First-principles data

hexagonal ScCu5 [#191] by r2SCAN => electric field gradient Vzz at Sc 3.82 ×10²¹ V/m², η of the EFG at Sc 0.00, Sc NQCC (absolute value) 20.3 MHz, Sc NQR frequency ν_NQR (highest line) 4.35 MHz
monoclinic Ba2Pt2Ga3Sn [#8] by r2SCAN => V/N 24.7 Å³/atom
hexagonal hafnium disilicide (HfSi2) [#180] by r2SCAN => ΔHf -0.46 eV atom⁻¹
NbNi2S3 [P21/m] by r2SCAN+rVV10 => hyperbolic bandwidth 0.00 eV, average interband contribution to Im(ε) in the 800–2500 nm range 10